First-principles data

[r2SCAN] Li2WPd9 (No. 123): density of states N(E) averaged over approximately E_F ± 0.4 eV = 0.756 states/eV per atom
[r2SCAN] Ba3SnS4 (No. 25), V_{Sn}[0] defect, 32-atom simulation cell: calculated max. energy gap near E_F = 1.720 eV, calculated energy gap between occupied and unoccupied states = 1.720 eV
[r2SCAN+rVV10] SrReF6(110) slab (No. 225), film 9.2 angstroms in thickness: ionization potential (IP) = 4.59 eV
[HISS] MgAu6 (No. 123): density of states N(E) averaged over approximately E_F ± 0.4 eV = 0.228 states/eV per atom
[r2SCAN] TiRuZn (No. 107), V_{Zn}[0] defect, 27-atom host supercell, chemical potentials taken from the elemental phases: defect formation enthalpy ΔH_f = 2.31 eV
[r2SCAN] BeCu2Br4 (I-42m), (100) surface, 11.2 Å film: E_vac − E_CBM = 3.12 eV
[HSE06] SnGeSeTe (P3m1), neutral Ge-on-Te antisite (site 2 of 3), 48-atom cell: calculated max. energy gap near E_F = 0.317 eV, calculated energy gap between occupied and unoccupied states = 0.000 eV
[r2SCAN+SOC] GaGe2Sb (I-42d), (110) surface, 8.4 Å film (remark: doubtful: it includes the strain energy of another functional's geometry): surface energy σ = 0.80 J m⁻²
[rSCAN] Hg2Be3Se3Te2 (Cm): enthalpy of formation = -0.46 eV atom⁻¹
[PBEsol] La3CeCu2O8 (No. 38): near-E_F spin polarization = 16.14 %, highest spin magnetic moment among all atomic sites = 0.136 μ_B, mixing energy relative to La2CuO4 and Ce2CuO4 in the I4/mmm structure = -56.36 meV per atom
[HSE06] Hf2Rh2Au(100) slab (No. 127), film 11.0 angstroms in thickness (remark: doubtful): density of states N(E) averaged over approximately E_F ± 0.2 eV = 0.407 states/eV per atom
[PET-MAD-S 1.6 (machine-learned potential)] Rh2AgGa2 (P4/mbm), (100) surface, 10.6 Å film: surface energy σ = 1.86 J m⁻²
[TM] TaRhZn2 (Cmm2): density of states N(E) averaged over approximately E_F ± 0.4 eV = 0.454 states/eV per atom
[HSE12s] Fe5Co (No. 164): calculated VBM–CBM gap = 0.00 eV
[r2SCAN+rVV10] La2NiAl4Ge2(100) slab (No. 139), film 8.5 angstroms in thickness: calculated VBM–CBM gap = 0.00 eV
[PBEsol] ZnTe (F-43m), Pt substituting for Zn, 1 in 16 (remark: doubtful: the moment doesn't fit the electron count, so bands are partly filled on this k-mesh): net magnetic moment of the simulation cell (spin only) = 0.889 μ_B, highest spin magnetic moment among all atomic sites = 0.273 μ_B
[PBEsol] Cr5Al (No. 65) (remark: doubtful): cell volume per atom = 11.9 A^3/atom
[SOGGA] Hg3Zn5S6Se2 (No. 156), Ga_{Hg} defect (site 3 of 3), 1 of 9 replaced (remark: doubtful: it includes the strain energy of another functional's geometry): ΔE_sub = -0.31 eV
[mBEEF] Rb2ScSbTe4 (No. 10): enthalpy of formation = -1.01 eV atom⁻¹
[PBEsol] Fe4Ni5PtCu2 (I4/mmm): density of states N(E) averaged over approximately E_F ± 0.4 eV = 0.942 states/eV per atom, near-E_F spin polarization = -27.38 %, highest spin magnetic moment among all atomic sites = 2.597 μ_B, mixing energy relative to Fe2Ni3Cu and Fe2Pt3Cu in the P4/mmm structure = 2.113 meV per atom
[HISS] beta-RbCrCl3(100) slab, film 12.0 angstroms in thickness (remark: not the ground state): calculated VBM–CBM gap = 4.33 eV
[PBEsol] NiCuTe(001) slab (No. 129), film 17.3 angstroms in thickness: work function φ = 4.28 eV
[HSE12] Au (Fm-3m) (remark: doubtful): density of states N(E) averaged over approximately E_F ± 0.4 eV = 0.295 states/eV per atom
[r2SCAN] PtNb2Te6 (No. 12): density of states N(E) averaged over approximately E_F ± 0.4 eV = 0.271 states/eV per atom
[HSE06+D3(BJ)] PdF4 (Cmce), sheet, 1 layer (remark: doubtful: it includes the strain energy of another functional's geometry): enthalpy of formation = -1.00 eV atom⁻¹
[HSE06] SrTi2Nb2O6 (No. 65), Cl_{O} defect (3-fold site), 1 of 18 replaced (remark: doubtful: it includes the strain energy of another functional's geometry): ΔE_sub = 2.99 eV
[HSE06] InSn(001) slab (No. 59), film 13.4 angstroms in thickness: calculated VBM–CBM gap = 0.00 eV; vs lab value: bulk InSn (phase not stated): band gap = 0 eV (a metal, no gap)
[r2SCAN] ZnPbF6(11-20) slab (No. 148), film 13.1 angstroms in thickness: E_vac − E_CBM = 7.00 eV
[HSE06] ScInN2(010) slab (No. 26), film 12.2 angstroms in thickness: calculated minimum direct energy gap = 2.702 eV
[HSE12s] Ti5In(100) slab (No. 65), film 8.2 angstroms in thickness: work function φ = 4.04 eV
[r2SCAN+rVV10] Li2MnTeO6 (C2), neutral Te-on-Li antisite (6-fold site), 30-atom cell, from the pure elements: defect formation enthalpy ΔH_f = 6.63 eV
[r2SCAN] Co3Cu2Al2 (R3m), (11-20) surface, 6.5 Å film: density of states N(E) averaged over approximately E_F ± 0.2 eV = 0.506 states/eV per atom, near-E_F spin polarization = -39.40 %, highest spin magnetic moment among all atomic sites = 2.105 μ_B